Simulation summary

Zr6RuIn2 (P-62m, hexagonal), 99Ru Mössbauer spectroscopy / r²SCAN / δIS (Ru, rel. to Ru metal): 0.22 mm/s / e²qQ for Ru: 1.26 mm/s / principal EFG component Vzz at the Ru site: 16.2 ×10²¹ V/m² / quadrupole asymmetry parameter for ruthenium: 0.00
RuPd2Pt8 (C2/m, monoclinic), 99Ru Mössbauer spectroscopy / r²SCAN / δIS (Ru, rel. to Ru metal): -0.39 mm/s / e²qQ for Ru: -0.10 mm/s / principal EFG component Vzz at the Ru site: -1.23 ×10²¹ V/m² / quadrupole asymmetry parameter for ruthenium: 0.10